Simulation summary

Cs2K2BeAs2 [R-3m, no. 166]; PET-MAD-S 1.6 (machine-learned potential); volume 39 Å³ per atom